Simulation summary

Q: What does harmonic transition-state theory on optB88-vdW//rev-vdW-DF2 give for the reaction CH4* → CH3* + H* on Rh(111) precovered with 4.0 CHC per nm² (1.01 nm² cell) (remark: the same calculation in rev-vdW-DF2 missed its lab check on clean surfaces' barriers; the surface itself rearranges; the layer rearranges into a lower form than its reference)?
A: The 200 °C forward rate constant, log10(k/s⁻¹) is 2.1, the 300 °C forward rate constant, log10(k/s⁻¹) is 3.5, the 400 °C forward rate constant, log10(k/s⁻¹) is 4.5, the log10(k_rev/s⁻¹) at 300 °C, per site at unit coverages is 7.6 and the log10 of the reactive sticking probability at 300 °C, assuming no blocking by the layer is -6.7.

Q: What does harmonic transition-state theory on RPBE//rev-vdW-DF2 give for the reaction CH2N* → HCN* + H* on Ru(0001)?
A: The 200 °C forward rate constant, log10(k/s⁻¹) is 4.3, the 300 °C forward rate constant, log10(k/s⁻¹) is 5.9, the 400 °C forward rate constant, log10(k/s⁻¹) is 7.0 and the log10(k_rev/s⁻¹) at 300 °C, per site at unit coverages is 6.3.

Task: estimate the harmonic transition-state theory on RPBE//rev-vdW-DF2 result for the reaction AlH3(N(CH3)3)* → AlH2(N(CH3)3)* + H* on Al-terminated RuAl(100) precovered with 14.9 Al per nm² (A = 1.07 nm²) (remark: a bond is so stretched that an adsorbate may be little more than its pieces; an adsorbed state may be short-lived; the layer is metastable; may be too fast, as any rise to the separated fragments isn't counted).
Answer: 200 °C forward rate constant, log10(k/s⁻¹) 8.6, 300 °C forward rate constant, log10(k/s⁻¹) 9.1 and 400 °C forward rate constant, log10(k/s⁻¹) 9.5

Task: estimate the harmonic transition-state theory on rev-vdW-DF2 result for the reaction Si2* → 2 Si* on Si-terminated NiSi2(111) (remark: this method missed its lab check on barriers; an adsorbate's atoms are at most weakly bonded to each other).
Answer: 200 °C forward rate constant, log10(k/s⁻¹) 12.1, 300 °C forward rate constant, log10(k/s⁻¹) 12.2 and 400 °C forward rate constant, log10(k/s⁻¹) 12.2

Task: estimate the harmonic transition-state theory on optB88-vdW//rev-vdW-DF2 result for MoOF* dissociation to MoF* + O* on O/Mo(110) with an initial coverage of 6.2 O atoms/nm² (A = 1.12 nm²) (remark: the same calculation in rev-vdW-DF2 missed its lab check on clean surfaces' barriers; the layer rearranges into a higher form than its reference, and a lower one may exist; may be too fast, as any rise to the separated fragments isn't counted).
Answer: 200 °C forward rate constant, log10(k/s⁻¹) 5.7, 300 °C forward rate constant, log10(k/s⁻¹) 7.0 and 400 °C forward rate constant, log10(k/s⁻¹) 7.9

Q: What does harmonic transition-state theory on rev-vdW-DF2 give for the reaction HCl* → Cl* + H* on Si-terminated C54-TiSi2(111) precovered with 8.8 Si per nm² (A = 1.36 nm²) (remark: this method missed its lab check on clean surfaces' barriers)?
A: The 200 °C forward rate constant, log10(k/s⁻¹) is 9.1, the 300 °C forward rate constant, log10(k/s⁻¹) is 9.6, the 400 °C forward rate constant, log10(k/s⁻¹) is 9.9, the log10(k_rev/s⁻¹) at 300 °C, per site at unit coverages is 2.3 and the log10 of the reactive sticking probability at 300 °C is -2.5.

Task: estimate the harmonic transition-state theory on optB88-vdW//rev-vdW-DF2 result for cyclo[CH₂CH₂CH₂CHCH]* → cyclo[CH₂CH₂CHCHCH]* + H* on the Sc/Si-terminated ScSi(010) surface (axes c < a < b) (remark: the same calculation in rev-vdW-DF2 missed its lab check on barriers; the program warned about an electronic state).
Answer: 200 °C forward rate constant, log10(k/s⁻¹) 6.9, 300 °C forward rate constant, log10(k/s⁻¹) 8.0, 400 °C forward rate constant, log10(k/s⁻¹) 8.7, log10(k_rev/s⁻¹) at 300 °C, per site at unit coverages 3.8 and log10 of the reactive sticking probability at 300 °C -0.9

Q: What does harmonic transition-state theory on r²SCAN+rVV10//rev-vdW-DF2 give for the Cu(111)-mediated cleavage BHOCH(CH₂N(CH₃)₂)(CH₃)_ads → dmap_ads + BH_ads (dmap: 1-dimethylamino-2-propoxide) (remark: the same calculation in rev-vdW-DF2 missed its lab check on barriers)?
A: The 200 °C forward rate constant, log10(k/s⁻¹) is -2.4, the 300 °C forward rate constant, log10(k/s⁻¹) is 0.3, the 400 °C forward rate constant, log10(k/s⁻¹) is 2.2 and the log10(k_rev/s⁻¹) at 300 °C, per site at unit coverages is 8.1.

Task: estimate the harmonic transition-state theory on r²SCAN+rVV10//rev-vdW-DF2 result for MoF₅* + SiI₃* -> MoF₄* + SiFI₃* on Si-terminated Mo₃Si (110) (remark: the same calculation in rev-vdW-DF2 missed its lab check on barriers).
Answer: log₁₀(k1/s⁻¹), forward step, per site with θ = 1 for each adsorbed reactant, T = 200 °C -0.1, log₁₀(k1/s⁻¹), forward step, per site with θ = 1 for each adsorbed reactant, T = 300 °C 2.1 and log₁₀(k1/s⁻¹), forward step, per site with θ = 1 for each adsorbed reactant, T = 400 °C 3.7

Task: estimate the harmonic transition-state theory on rev-vdW-DF2 result for Al(CH₃)₃Cl* → Al(CH₃)₂Cl* + CH₃* on Al/Ni-terminated NiAl(110) (remark: this method missed its lab check on barriers).
Answer: 200 °C forward rate constant, log10(k/s⁻¹) 11.1, 300 °C forward rate constant, log10(k/s⁻¹) 11.6, 400 °C forward rate constant, log10(k/s⁻¹) 11.9 and log10(k_rev/s⁻¹) at 300 °C, per site at unit coverages 7.2

Q: What does harmonic transition-state theory on r²SCAN+rVV10//rev-vdW-DF2 give for the surface reaction SiIOCH(CH₂N(CH₃)₂)(CH₃)(ads) → dmap(ads) + SiI(ads) on δ-Ni₂Si(100) (Ni termination, b < a < c) (dmap: 1-dimethylamino-2-propoxide) (remark: the same calculation in rev-vdW-DF2 missed its lab check on barriers; further bonds break past the saddle)?
A: The 200 °C forward rate constant, log10(k/s⁻¹) is 2.1, the 300 °C forward rate constant, log10(k/s⁻¹) is 3.9 and the 400 °C forward rate constant, log10(k/s⁻¹) is 5.2.

Q: What does harmonic transition-state theory on optB88-vdW//rev-vdW-DF2 give for the reaction Al(C2H5)2(Cp)* → Al(C2H5)2* + (Cp)* on Al-terminated Al3Ti(110) (remark: the same calculation in rev-vdW-DF2 missed its lab check on barriers; the barrier may be far too high, as the path may not begin at the reactant's lowest pose; DFT didn't follow the whole path)?
A: The 200 °C forward rate constant, log10(k/s⁻¹) is 8.9, the 300 °C forward rate constant, log10(k/s⁻¹) is 9.7, the 400 °C forward rate constant, log10(k/s⁻¹) is 10.3, the log10(k_rev/s⁻¹) at 300 °C, per site at unit coverages is 4.5 and the log10 of the reactive sticking probability at 300 °C is -0.1.

Task: estimate the harmonic transition-state theory on r²SCAN+rVV10//rev-vdW-DF2 result for the Pt(CH₃)(CO)* → Pt(CH₃)* + CO* reaction on silicon-terminated PtSi(011) (axes b < a < c) (remark: the same calculation in rev-vdW-DF2 missed its lab check on barriers; a pose with a barely broken bond is lower).
Answer: 200 °C forward rate constant, log10(k/s⁻¹) 0.7, 300 °C forward rate constant, log10(k/s⁻¹) 2.8 and 400 °C forward rate constant, log10(k/s⁻¹) 4.2

Q: What does harmonic transition-state theory on r²SCAN+rVV10//rev-vdW-DF2 give for CH₃CH₂C(ads) → CH₃CHC(ads) + H(ads) on TiN(100) with mixed N/Ti termination (remark: the same calculation in rev-vdW-DF2 missed its lab check on barriers)?
A: The 200 °C forward rate constant, log10(k/s⁻¹) is 3.7, the 300 °C forward rate constant, log10(k/s⁻¹) is 5.3, the 400 °C forward rate constant, log10(k/s⁻¹) is 6.4 and the log10(k_rev/s⁻¹) at 300 °C, per site at unit coverages is 8.3.

Q: What does harmonic transition-state theory on optB88-vdW//rev-vdW-DF2 give for the step Si₂H₆* + F* → SiH₃SiH₂* + HF* on NbSi₂(101̄2) with Si termination (remark: the same calculation in rev-vdW-DF2 missed its lab check on barriers)?
A: The log₁₀(k1/s⁻¹), forward step, per site with θ = 1 for each adsorbed reactant, T = 200 °C is -2.6, the log₁₀(k1/s⁻¹), forward step, per site with θ = 1 for each adsorbed reactant, T = 300 °C is 0.3, the log₁₀(k1/s⁻¹), forward step, per site with θ = 1 for each adsorbed reactant, T = 400 °C is 2.3 and the log10(k_rev/s⁻¹) at 300 °C, per site at unit coverages is 6.5.

Q: What does harmonic transition-state theory on RPBE//rev-vdW-DF2 give for the reaction TaH3Cp2* → TaH2Cp2* + H* on Si-terminated TaSi2(10-12) (remark: it probably has a faster way to split)?
A: The 200 °C forward rate constant, log10(k/s⁻¹) is 8.9, the 300 °C forward rate constant, log10(k/s⁻¹) is 9.5, the 400 °C forward rate constant, log10(k/s⁻¹) is 9.9, the log10(k_rev/s⁻¹) at 300 °C, per site at unit coverages is 2.9 and the log10 of the reactive sticking probability at 300 °C is -8.3.

Q: What does harmonic transition-state theory on rev-vdW-DF2 give for the H-transfer step from adsorbed NHNH to the Ir(211) surface, NHNH* → NHN* + H* (remark: this method missed its lab check on barriers)?
A: The 200 °C forward rate constant, log10(k/s⁻¹) is 2.5, the 300 °C forward rate constant, log10(k/s⁻¹) is 4.4, the 400 °C forward rate constant, log10(k/s⁻¹) is 5.7, the log10(k_rev/s⁻¹) at 300 °C, per site at unit coverages is 2.0 and the log10 of the reactive sticking probability at 300 °C is 0.0.

Task: estimate the harmonic transition-state theory on r²SCAN+rVV10//rev-vdW-DF2 result for the reaction Mo(NH3)* → Mo* + NH3* on Mo/N-terminated β-Mo2N(001) (remark: the same calculation in rev-vdW-DF2 missed its lab check on barriers).
Answer: 200 °C forward rate constant, log10(k/s⁻¹) 4.5, 300 °C forward rate constant, log10(k/s⁻¹) 5.9 and 400 °C forward rate constant, log10(k/s⁻¹) 6.8

Q: What does harmonic transition-state theory on rev-vdW-DF2 give for dissociation of H from adsorbed SiH₃OC(CH₃)(CHC(CH₃)(O)), leaving SiH₂OC(CH₃)(CHC(CH₃)(O))* with H* also adsorbed, on the Co/Si-terminated (100) facet of CoSi (remark: this method missed its lab check on barriers; a lower, chelated state may have been missed; it probably has a faster way to split)?
A: The 200 °C forward rate constant, log10(k/s⁻¹) is 11.4, the 300 °C forward rate constant, log10(k/s⁻¹) is 11.7 and the 400 °C forward rate constant, log10(k/s⁻¹) is 11.9.

Q: What does harmonic transition-state theory on optB88-vdW//rev-vdW-DF2 give for the reaction CH3NH* → CH3N* + H* on Al/Co-terminated CoAl(110) (remark: the same calculation in rev-vdW-DF2 missed its lab check on barriers)?
A: The 200 °C forward rate constant, log10(k/s⁻¹) is 9.4, the 300 °C forward rate constant, log10(k/s⁻¹) is 10.1, the 400 °C forward rate constant, log10(k/s⁻¹) is 10.6 and the log10(k_rev/s⁻¹) at 300 °C, per site at unit coverages is 2.2.

Q: What does harmonic transition-state theory on r²SCAN+rVV10//rev-vdW-DF2 give for the reaction Rh(CH3CH(CH2)CH3)(PF3)2* → Rh(CH3C(CH2)CH3)(PF3)2* + H* on Al/Rh-terminated RhAl(110) (remark: the same calculation in rev-vdW-DF2 missed its lab check on barriers; further bonds break past the saddle)?
A: The 200 °C forward rate constant, log10(k/s⁻¹) is 8.9, the 300 °C forward rate constant, log10(k/s⁻¹) is 9.7 and the 400 °C forward rate constant, log10(k/s⁻¹) is 10.4.

Q: What does harmonic transition-state theory on rev-vdW-DF2 give for the H-transfer step from adsorbed N(CH₃)₃ to the Co(0001) surface, N(CH₃)₃* → CH₃N(CH₂)CH₃* + H* (remark: this method missed its lab check on barriers)?
A: The 200 °C forward rate constant, log10(k/s⁻¹) is 5.3, the 300 °C forward rate constant, log10(k/s⁻¹) is 6.6, the 400 °C forward rate constant, log10(k/s⁻¹) is 7.5, the log10(k_rev/s⁻¹) at 300 °C, per site at unit coverages is 4.4 and the log10 of the reactive sticking probability at 300 °C is -1.9.

Q: What does harmonic transition-state theory on r²SCAN+rVV10//rev-vdW-DF2 give for dissociation of adsorbed Al(CH₃)₂Br into adsorbed Al(CH₃)₂ and an adsorbed Br atom on Al-terminated γ-TiAl(110) (remark: the same calculation in rev-vdW-DF2 missed its lab check on barriers; the slab's lower magnetic state isn't used)?
A: The 200 °C forward rate constant, log10(k/s⁻¹) is 9.8, the 300 °C forward rate constant, log10(k/s⁻¹) is 10.7, the 400 °C forward rate constant, log10(k/s⁻¹) is 11.3 and the log10 of the reactive sticking probability at 300 °C is 0.0.

Q: What does harmonic transition-state theory on RPBE//rev-vdW-DF2 give for the reaction RhCp(CO)* → Rh(CO)* + (Cp)* on Si-terminated MnP-type RhSi(011) (axes b < a < c) (remark: a much lower path may exist; DFT didn't follow the whole path)?
A: The 200 °C forward rate constant, log10(k/s⁻¹) is -5.0, the 300 °C forward rate constant, log10(k/s⁻¹) is -2.2, the 400 °C forward rate constant, log10(k/s⁻¹) is -0.2 and the log10(k_rev/s⁻¹) at 300 °C, per site at unit coverages is 0.9.

Task: estimate the harmonic transition-state theory on optB88-vdW//rev-vdW-DF2 result for the elementary step *AlI + *H → *Al + *HI on the Al-terminated (110) surface of Al₃Ta (remark: the same calculation in rev-vdW-DF2 missed its lab check on barriers; the surface itself rearranges; probably too high; only an estimate, as no saddle converged).
Answer: log₁₀(k1/s⁻¹), forward step, per site with θ = 1 for each adsorbed reactant, T = 200 °C 2.3, log₁₀(k1/s⁻¹), forward step, per site with θ = 1 for each adsorbed reactant, T = 300 °C 4.5 and log₁₀(k1/s⁻¹), forward step, per site with θ = 1 for each adsorbed reactant, T = 400 °C 6.1

Q: What does harmonic transition-state theory on rev-vdW-DF2 give for splitting of chemisorbed SiHI₃ into adsorbed SiI₃ and a hydrogen adatom on Si-terminated CoSi₂(111) (remark: this method missed its lab check on barriers; the saddle is mainly another motion than the bond's breaking)?
A: The 200 °C forward rate constant, log10(k/s⁻¹) is 10.4, the 300 °C forward rate constant, log10(k/s⁻¹) is 10.8, the 400 °C forward rate constant, log10(k/s⁻¹) is 11.1, the log10(k_rev/s⁻¹) at 300 °C, per site at unit coverages is 0.1 and the log10 of the reactive sticking probability at 300 °C is -1.2.

Task: estimate the harmonic transition-state theory on RPBE//rev-vdW-DF2 result for the reaction Al(CH3CH(CH2)CH3)2Cl* → Al(CH3CH(CH2)CH3)Cl* + CH3CH(CH2)CH3* on Al/Ir-terminated IrAl(110) (remark: an adsorbate has partly split).
Answer: 200 °C forward rate constant, log10(k/s⁻¹) 7.7, 300 °C forward rate constant, log10(k/s⁻¹) 8.6 and 400 °C forward rate constant, log10(k/s⁻¹) 9.3

Q: What does harmonic transition-state theory on rev-vdW-DF2 give for the reaction SiN* → N* + Si* on Ru/Si-terminated CsCl-type RuSi(110) (remark: this method missed its lab check on barriers; the saddle has no imaginary mode on a rigid slab)?
A: The 200 °C forward rate constant, log10(k/s⁻¹) is 0.1, the 300 °C forward rate constant, log10(k/s⁻¹) is 2.3, the 400 °C forward rate constant, log10(k/s⁻¹) is 3.9 and the log10(k_rev/s⁻¹) at 300 °C, per site at unit coverages is 8.2.